DFT results

| compound | symmetry | system | theory | remark | result |
|---|---|---|---|---|---|
| Ag3AsS4 | I-42m, tetragonal | (100) slab, 14.1 Å thick film | LDA | - | ionisation energy 5.87 eV |
| Ba2LaRuO6 | P-1, triclinic | Ge_{O} (site 2 of 3), 1 out of 18 | r2SCAN | not the ground state | avg. dopant–NN distance 1.807 Å; atomic volume change ΔΩ/Ω_0 2.731 % |
| MgLaCu | P-62m, hexagonal | (10-10) slab, 19.8 Å thick film | LDA | - | work function Φ 3.08 eV |
| Ti4Nb3 | I4/mmm, tetragonal | (110) slab, 9.2 Å thick film | HISS | - | density of electronic states g(E) within roughly 0.2 eV on either side of the Fermi level 1.143 states/eV per atom |
| PtCu2Ni4 | P-1, triclinic | - | PBEsol | - | density of electronic states g(E) within roughly 0.4 eV on either side of the Fermi level 1.360 states/eV per atom; spin polarisation in the vicinity of the Fermi level -39.92 %; largest local spin magnetic moment μ_spin 0.499 μB; excess enthalpy over a mechanical mixture of R-3 PtNi6 and R-3 PtCu6 28.40 meV atom⁻¹ |
| ordered WS1.5Te0.5 | P2/m, monoclinic | nanosheet, number of layers: 2 | LDA | - | calculated E_gap 1.28 eV |
| Sc3In3AlN7 | R3m, rhombohedral | - | DSH | - | calculated maximum gap around the Fermi energy 2.659 eV; calculated energy of the lowest unoccupied state relative to the highest occupied state 2.659 eV |
| SnGe3 | R-3m | - | r2SCAN | - | density of electronic states g(E) within roughly 0.4 eV on either side of the Fermi level 0.050 states/eV per atom |
| Zr3RuRh2 | P-3m1 | Sc substituting for Zr (next to 5 Rh and 3 Ru), 1 in 18 | HSE06 | - | substitution energy E_sub -0.67 eV |
| MgTiCu4In2 | P4/mmm | neutral In-on-Cu antisite, 32-atom cell, from the pure elements | PBEsol | - | energy of formation 1.21 eV |
| NbMo3C2N2 | P-6m2, hexagonal | V_{C}[0], calculated in a cell of 32 atoms | HISS | - | density of electronic states g(E) within roughly 0.4 eV on either side of the Fermi level 0.223 states/eV per atom |
| K2TlBr3 | Immm, orthorhombic | (010) slab, 9.8 Å thick film | TASK | - | ionisation energy 5.95 eV |